Crystal, Space group, Theory, Remark, Excess of the least direct gap over the band gap by DD-r2SCANH [eV]
PrP5 (praseodymium pentaphosphide), "P2_1/m, No. 11", DD-r²SCANH, 4f levels left out, 0.90
Cs2PdF6, Fm-3m, DD-r²SCANH with spin-orbit coupling, -, 0.11
Na5Sr2Sb3, I4/mmm, DD-r²SCANH with spin-orbit coupling, -, 0.00
Cs2Mg2S3O12, "P3, No. 143", DD-r²SCANH with spin-orbit coupling, -, 0.01
alpha-quartz SiO2, P3221, DD-r²SCANH, -, 0.31
KHCO2 (potassium formate), "Cmcm, No. 63", DD-r²SCANH, -, 0.00
RbAlMo2O8 (rubidium aluminum molybdate), "C2/m, No. 12", DD-r²SCANH with spin-orbit coupling, -, 0.03
WLiRbO4, "I-4, No. 82", DD-r²SCANH with spin-orbit coupling, -, 0.00